[DFT-PBEsol] Ge diffusion along the Σ5 (310)[001] symmetric tilt grain boundary in fcc Cu (remark: the same calculation in r2SCAN missed its lab check): energy of substitutional Ge above the most favourable Ge configuration there = 0.00 eV, energy difference between the substitutional Ge–vacancy pair on Cu sites and the most stable state of Ge there = 0.61 eV, interstitial or interstitialcy Ge defect energy, with the most stable Ge state there as zero = 0.32 eV